Calculated properties

1. wz-GaN:Li,Ta with 12.5% Li and 12.5% Ta as percentages of all cation sites, cell relaxed to zero stress, single Ga36Li6Ta6N48 SQS, all units switched together via the layered hexagonal phase: r²SCAN (remark: not checked against measurements) ferroelectric switching energy barrier 215.9 meV per formula unit, energy of the switched state referenced to the as-built state, dopants staying on the same sites -14.0 meV per formula unit, spontaneous polarisation along c, taken as half the switched charge 115.0 μC/cm2
2. wz-AlN:Be,Ge with 4.17% Be and 4.17% Ge as percentages of all cation sites, zero stress, single Al44Be2Ge2N48 SQS, lowest-energy unconstrained switching path found, 48 f.u. reversed: LDA (remark: not checked against measurements) ferroelectric switching energy barrier 93.4 meV per formula unit
3. polar Pca2₁ ZrO2 containing In on 6.25% of cation sites together with compensating O-site vacancies on 1.56% of O sites, biaxially strained (0%) (001) film, single Zr30In2O63 SQS, coherent polarization reversal by exchange of the polar and nonpolar spacer layers: r²SCAN (remark: not checked against measurements) ferroelectric switching energy barrier 35.5 meV per formula unit, energy of the switched state referenced to the as-built state, dopants staying on the same sites 9.3 meV per formula unit, spontaneous polarisation along c, taken as half the switched charge 47.8 μC/cm2
4. polar orthorhombic (Pca21) ZrO2 with Ce on 6.25% of the cation sites, (001) film at +3% biaxial strain, one quasi-random Zr30Ce2O64 cell, uniform polarization reversal with oxygen crossing the cation planes, through Pbcm: r²SCAN+rVV10 (remark: not checked against measurements) ferroelectric switching energy barrier 144.2 meV per formula unit, energy of the switched state referenced to the as-built state, dopants staying on the same sites -0.1 meV per formula unit, spontaneous polarisation along c, taken as half the switched charge 74.5 μC/cm2
5. polar orthorhombic (Pca21) HfO2 with Sr on 3.12% of the cation sites, compensating vacancies on 1.56% of the O sites and uncompensated vacancies on 3.12% of the O sites, stress-free, one quasi-random Hf31SrO61 cell, uniform polarization reversal with the polar and spacer layers swapping roles: r²SCAN (remark: not checked against measurements) ferroelectric switching energy barrier 73.6 meV per formula unit, energy of the switched state referenced to the as-built state, dopants staying on the same sites 33.8 meV per formula unit, spontaneous polarisation along c, taken as half the switched charge 46.0 μC/cm2
6. polar Pca2₁ HfO2 containing Sc on 12.5% of cation sites together with compensating O-site vacancies on 3.12% of O sites, uniform cation-plane-crossing switching path through Pbcm (oxygen crosses), (111) film, ε_biax = 0%, one quasirandom Hf28Sc4O62 cell: LDA (remark: not checked against measurements) ferroelectric switching energy barrier 158.5 meV per formula unit, energy of the switched state referenced to the as-built state, dopants staying on the same sites 6.6 meV per formula unit, spontaneous polarisation along c, taken as half the switched charge 70.0 μC/cm2
7. wz-Al0.75Sc0.25N:Mg,Zr with 4.17% Mg and 4.17% Zr as percentages of all cation sites, zero stress, single Al32Sc12Zr2Mg2N48 SQS, lowest-energy unconstrained switching path found, 48 f.u. reversed: r²SCAN+rVV10 (remark: not checked against measurements) ferroelectric switching energy barrier 67.6 meV per formula unit
8. Al,Sc-codoped polar orthorhombic (Pca2_1) Hf0.5Zr0.5O2 with Al on 3.12% and Sc on 3.12% of the cation sites and compensating vacancies on 1.56% of the O sites, zero stress, single Hf15Zr15AlScO63 SQS, homogeneous polarization switching via the tetragonal phase: HSE06 on r²SCAN+rVV10 geometries (remark: not checked against measurements) ferroelectric switching energy barrier 47.5 meV per formula unit
9. polar orthorhombic (Pca21) Hf0.5Zr0.5O2 with La on 12.5% of the cation sites and Mo on 6.25% of the cation sites, 0 GPa, one Hf13Zr13La4Mo2O64 quasirandom supercell, spatially uniform +P to −P switching, cross-plane oxygen motion through Pbcm: PBEsol (remark: not checked against measurements) ferroelectric switching energy barrier 153.3 meV per formula unit, energy of the switched state referenced to the as-built state, dopants staying on the same sites 3.2 meV per formula unit, spontaneous polarisation along c, taken as half the switched charge 74.9 μC/cm2
10. polar Pca2₁ Hf0.25Zr0.75O2 containing La on 6.25% of cation sites together with compensating O-site vacancies on 1.56% of O sites, zero stress, single Zr23Hf7La2O63 SQS, homogeneous polarization switching via the tetragonal phase: HSE06 on r²SCAN+rVV10 geometries (remark: not checked against measurements) ferroelectric switching energy barrier 49.2 meV per formula unit
11. polar orthorhombic (Pca21) Hf0.5Zr0.5O2 with Zn on 6.25% of the cation sites and W on 6.25% of the cation sites, 0 GPa, one Hf14Zr14Zn2W2O64 quasirandom supercell, spatially uniform +P to −P switching, cross-plane oxygen motion through Pbcm: PBEsol (remark: not checked against measurements) ferroelectric switching energy barrier 133.3 meV per formula unit, energy of the switched state referenced to the as-built state, dopants staying on the same sites 2.7 meV per formula unit, spontaneous polarisation along c, taken as half the switched charge 69.0 μC/cm2
12. wurtzite GaN doped with 8.33% In on the cation sites, ε = +1% (biaxial), (0001) film, Ga44In4N48 SQS supercell, collective wurtzite-to-wurtzite inversion via the layered-hexagonal geometry: r²SCAN (remark: not checked against measurements) ferroelectric switching energy barrier 513.2 meV per formula unit, energy of the switched state referenced to the as-built state, dopants staying on the same sites 0.0 meV per formula unit, spontaneous polarisation along c, taken as half the switched charge 127.0 μC/cm2
13. polar orthorhombic (Pca21) HfO2 with Ba on 3.12% of the cation sites and Mo on 3.12% of the cation sites, 0 GPa, one Hf30BaMoO64 quasirandom supercell, spatially uniform +P to −P switching, cross-plane oxygen motion through Pbcm: HSE06 on r²SCAN+rVV10 geometries (remark: not checked against measurements) ferroelectric switching energy barrier 173.8 meV per formula unit
14. wz-GaN:Mg,Si with 16.7% Mg and 16.7% Si as percentages of all cation sites, (0001) film, equibiaxial strain -2%, one SQS realization (Ga32Mg8Si8N48), lowest unconstrained path found for polarization switching in 48 f.u.: LDA (remark: not checked against measurements) ferroelectric switching energy barrier 113.2 meV per formula unit
15. wz-GaN:Ca,Hf with 16.7% Ca and 16.7% Hf as percentages of all cation sites, (0001) film, equibiaxial strain 0%, one SQS realization (Ga32Ca8Hf8N48), lowest unconstrained path found for polarization switching in 48 f.u.: r²SCAN (remark: not checked against measurements) ferroelectric switching energy barrier 77.4 meV per formula unit
16. wz-AlN:Be,Si with 16.7% Be and 16.7% Si as percentages of all cation sites, cell relaxed to zero stress, single Al32Be8Si8N48 SQS, all units switched together via the layered hexagonal phase: PBEsol (remark: not checked against measurements) ferroelectric switching energy barrier 267.2 meV per formula unit, energy of the switched state referenced to the as-built state, dopants staying on the same sites 1.3 meV per formula unit, spontaneous polarisation along c, taken as half the switched charge 141.2 μC/cm2
17. polar orthorhombic (Pca21) ZrO2 with Y on 6.25% of the cation sites and W on 3.12% of the cation sites, stress-free, one quasi-random Zr29Y2WO64 cell, uniform polarization reversal through the tetragonal structure: HSE06 on r²SCAN+rVV10 geometries (remark: not checked against measurements) ferroelectric switching energy barrier 27.9 meV per formula unit
18. Y-doped wurtzite AlN with Y on 16.7% of cation sites, confined to alternate (0001) planes, stress: 0, cell: Al40Y8N48, polarization reversal path: lowest found without constraints, formula units switched: 48: LDA (remark: not checked against measurements) ferroelectric switching energy barrier 73.6 meV per formula unit
19. Si-substituted wurtzite Al0.75Sc0.25N (cation-site fraction 6.25%) with compensating cation vacancies (cation-site fraction 2.08%), ε = -2% (biaxial), (0001) film, Al32Sc12Si3N48 SQS supercell, collective wurtzite-to-wurtzite inversion via the layered-hexagonal geometry: PBEsol (remark: not checked against measurements) ferroelectric switching energy barrier 377.3 meV per formula unit, energy of the switched state referenced to the as-built state, dopants staying on the same sites -2.4 meV per formula unit, spontaneous polarisation along c, taken as half the switched charge 126.7 μC/cm2
20. polar Pca2₁ HfO2 containing Mg on 3.12% of cation sites together with compensating O-site vacancies on 1.56% of O sites, biaxially strained (+2%) (001) film, single Hf31MgO63 SQS, coherent polarization reversal by exchange of the polar and nonpolar spacer layers: r²SCAN (remark: not checked against measurements) ferroelectric switching energy barrier 13.0 meV per formula unit, energy of the switched state referenced to the as-built state, dopants staying on the same sites 10.8 meV per formula unit, spontaneous polarisation along c, taken as half the switched charge 40.8 μC/cm2
21. polar Pca2₁ HfO2 containing Sc on 6.25% of cation sites together with compensating O-site vacancies on 1.56% of O sites, Hf30Sc2O63 SQS (one configuration), (111) film strained biaxially by +3%, collective polarization reversal, o-t-o path: LDA (remark: not checked against measurements; the tetragonal structure is distorted) ferroelectric switching energy barrier 32.8 meV per formula unit, energy of the switched state referenced to the as-built state, dopants staying on the same sites 9.4 meV per formula unit, spontaneous polarisation along c, taken as half the switched charge 44.8 μC/cm2
22. polar orthorhombic (Pca21) Hf0.5Zr0.5O2 with Ce on 12.5% of the cation sites, (001) film at 0% biaxial strain, one quasi-random Hf14Zr14Ce4O64 cell, uniform polarization reversal with oxygen crossing the cation planes, through Pbcm: LDA (remark: not checked against measurements) ferroelectric switching energy barrier 149.2 meV per formula unit, energy of the switched state referenced to the as-built state, dopants staying on the same sites 0.1 meV per formula unit, spontaneous polarisation along c, taken as half the switched charge 71.8 μC/cm2
23. polar Pca2₁ Hf0.5Zr0.5O2 containing Ba on 3.12% of cation sites together with compensating O-site vacancies on 1.56% of O sites, (001) film, equibiaxial strain -1%, one SQS realization (Zr16Hf15BaO63), lowest unconstrained path found for polarization switching in 32 f.u.: LDA (remark: not checked against measurements) ferroelectric switching energy barrier 33.0 meV per formula unit
24. polar Pca2₁ ZrO2 containing Sc on 12.5% of cation sites together with compensating O-site vacancies on 3.12% of O sites, (111) film, equibiaxial strain 0%, one SQS realization (Zr28Sc4O62), lowest unconstrained path found for polarization switching in 32 f.u.: PBEsol (remark: not checked against measurements; the polar phase is strongly distorted) ferroelectric switching energy barrier 8.5 meV per formula unit
25. wz-AlN:Ca,Zr with 8.33% Ca and 8.33% Zr as percentages of all cation sites, ε = +2% (biaxial), (0001) film, Al40Ca4Zr4N48 SQS supercell, collective wurtzite-to-wurtzite inversion via the layered-hexagonal geometry: HSE06 on r²SCAN+rVV10 geometries (remark: not checked against measurements) ferroelectric switching energy barrier 234.4 meV per formula unit
26. wz-GaN:Li,P with 12.5% Li and 12.5% P as percentages of all cation sites, cell relaxed to zero stress, single Ga36Li6P6N48 SQS, all units switched together via the layered hexagonal phase: PBEsol (remark: not checked against measurements) ferroelectric switching energy barrier 335.2 meV per formula unit, energy of the switched state referenced to the as-built state, dopants staying on the same sites 21.0 meV per formula unit
27. wurtzite ZnO with Y on 12.5% of the cation sites and compensating vacancies on 6.25% of the cation sites, stress-free, one quasi-random Zn39Y6O48 cell, lowest unconstrained path found for polarization reversal in 48 formula units: LDA (remark: not checked against measurements) ferroelectric switching energy barrier 62.2 meV per formula unit
28. polar Pca2₁ ZrO2 containing Ba on 6.25% of cation sites together with compensating O-site vacancies on 3.12% of O sites, uniform cation-plane-crossing switching path through Pbcm (oxygen crosses), (111) film, ε_biax = -2%, one quasirandom Zr30Ba2O62 cell: PBEsol (remark: not checked against measurements) ferroelectric switching energy barrier 100.2 meV per formula unit, energy of the switched state referenced to the as-built state, dopants staying on the same sites -3.5 meV per formula unit, spontaneous polarisation along c, taken as half the switched charge 58.8 μC/cm2
29. wz-AlN:Be,Zr with 12.5% Be and 12.5% Zr as percentages of all cation sites, cell relaxed to zero stress, single Al36Be6Zr6N48 SQS, all units switched together via the layered hexagonal phase: r²SCAN+rVV10 (remark: not checked against measurements) ferroelectric switching energy barrier 173.9 meV per formula unit, energy of the switched state referenced to the as-built state, dopants staying on the same sites -3.5 meV per formula unit, spontaneous polarisation along c, taken as half the switched charge 120.3 μC/cm2
30. wz-AlN:In,Lu with 8.33% In and 8.33% Lu as percentages of all cation sites, zero stress, single Al40In4Lu4N48 SQS, lowest-energy unconstrained switching path found, 48 f.u. reversed: LDA (remark: not checked against measurements) ferroelectric switching energy barrier 87.2 meV per formula unit
31. polar orthorhombic (Pca21) ZrO2 with Ge on 3.12% of the cation sites and Sn on 3.12% of the cation sites, stress-free, one quasi-random Zr30GeSnO64 cell, lowest unconstrained path found for polarization reversal in 32 formula units: PBEsol (remark: not checked against measurements) ferroelectric switching energy barrier 17.4 meV per formula unit
32. polar Pca2₁ HfO2 containing La on 6.25% of cation sites together with compensating O-site vacancies on 1.56% of O sites, uniform cation-plane-crossing switching path through Pbcm (oxygen crosses), (001) film, ε_biax = +1%, one quasirandom Hf30La2O63 cell: r²SCAN+rVV10 (remark: not checked against measurements) ferroelectric switching energy barrier 157.9 meV per formula unit, energy of the switched state referenced to the as-built state, dopants staying on the same sites 6.4 meV per formula unit, spontaneous polarisation along c, taken as half the switched charge 67.6 μC/cm2